TPSS gives Na4Fe3ZnAs4 (space group Pmm2) a density of states within about 0.4 eV of the Fermi energy of 0.538 states/eV per atom, a near-EF spin polarization of -26.09 % and a largest atomic spin magnetic moment of 2.634 μB.
DFT (PBE) predicts that InAg7O4 (space group C2/m) ((001) biaxial strain, ε = +1.5%) (remark: doubtful: the average over energy may be far from the value at the Fermi level itself, and can even change the other way) has a density of states within about 0.4 eV of the Fermi energy of 0.089 states/eV per atom.